First-principles data

When In3GaPSb3(11-20) (#160) (4.4-Å-thick slab) is calculated with HSE06 hybrid DFT, the calculated smallest direct gap is 2.031 eV. We ran DFT (PBEsol) on MgYAuAg (F-43m) and found that its bulk modulus is 85 GPa.